First-principles data

Compound & Case & Method & Remark & non-dissociative adsorption energy (negative if bound) [eV] \\
\hline
clean W(110) & MoCl5 adsorbed on a full inhibitor layer of iodoethane (bound by EtI → C2H4* + I* + ½ H2; 2.7 per nm²), 1.48 nm² supercell & optB88-vdW//r²SCAN+rVV10 & not checked against measurements; it binds more strongly between the inhibitors; the adsorbed precursor is ionized, so this holds only at about one per cell & -1.58 \\
clean Ru(0001) & tricarbonyl(1,3-cyclohexadiene)ruthenium adsorbed on a full inhibitor layer of acetylacetone (enol) (bound by Hacac → C5H7O2* + ½ H2; 2.5 per nm²), 1.57 nm² supercell & rev-vdW-DF2//r²SCAN+rVV10 & not checked against measurements & -0.67 \\
amorphous SiO2 with 4.1 OH/nm² & tricarbonyl(1,3-cyclohexadiene)ruthenium adsorbed on a full inhibitor layer of trimethoxy(propyl)silane (bound by Si(nPr)(OMe)3 + H* → SiC5H13O2* + CH4O; 2.8 per nm²), less one molecule per cell,, 1.45 nm² supercell & ωB97M-V//r²SCAN+rVV10 & not checked against measurements; one patch of a glass that a learned potential made; the slab has a lower form & -0.77 \\
amorphous Si3N4 film surface with NH2 and NH site densities of 4.3 and 4.3 nm⁻², respectively & HfCl4 adsorbed on a full inhibitor layer of benzenethiol (bound by PhSH + NH2* → C6H5S* + NH3; 3.4 per nm²), less one molecule per cell,, 1.16 nm² supercell & optB88-vdW//r²SCAN+rVV10 & not checked against measurements; one patch of a glass that a learned potential made; the slab has a lower form & -1.38 \\
clean TiN(100) & tricarbonyl(trimethylenemethane)ruthenium adsorbed, 1.16 nm² supercell & optB88-vdW//r²SCAN+rVV10 & not checked against measurements & -1.26 \\
bare Cu(111) & MoCl5 adsorbed on a full inhibitor layer of butylphosphonic acid (bound by BuPO3H2 → PC4H10O3* + ½ H2; 5.4 per nm²), less one molecule per cell,, 1.48 nm² cell & r²SCAN+rVV10 & not checked against measurements; the adsorbed precursor is ionized, so this holds only at about one per cell; the reference layer relaxed to a lower form & -1.43 \\
amorphous Al2O3 with 7.2 OH/nm² & MoCl5 adsorbed on a full inhibitor layer of 1-octanethiol (bound by OctSH + OH* → C8H17S* + H2O; 4.5 per nm²), less one molecule per cell,, 1.11 nm² supercell & r²SCAN+rVV10 & not checked against measurements; includes a rearrangement of the surface; one patch of a glass that a learned potential made; the slab has a lower form & -1.39 \\
clean Mo(110) & MoCl5 adsorbed on a full inhibitor layer of imidazole (bound by imidazole → C3H3N2* + ½ H2; 5.9 per nm²), less one molecule per cell,, 1.54 nm² supercell & r²SCAN+rVV10 & not checked against measurements; the adsorbed precursor is ionized, so this holds only at about one per cell & -4.36 \\
hydroxylated monoclinic ZrO2(-111), with 4.5 bridging OH per nm² & H2 adsorbed on a full inhibitor layer of aniline (bound by aniline + OH* → C6H6N* + H2O; 2.3 per nm²), 1.33 nm² cell & optB88-vdW//r²SCAN+rVV10 & r2SCAN+rVV10 missed its lab check on layers' densities and losses & -0.11 \\
amorphous HfO2 with 6.7 OH/nm² & tris(dimethylamino)(methyl)silane adsorbed, 1.19 nm² supercell & HSE06-D3(BJ)//r²SCAN+rVV10 & not checked against measurements; one patch of a glass that a learned potential made & -1.34 \\
bare WC(0001), ending in W & bis(ethylcyclopentadienyl)ruthenium adsorbed, 0.88 nm² supercell & optB88-vdW//r²SCAN+rVV10 & not checked against measurements; crowded by its periodic images; the adsorbed molecule has a nearly broken bond & -2.89 \\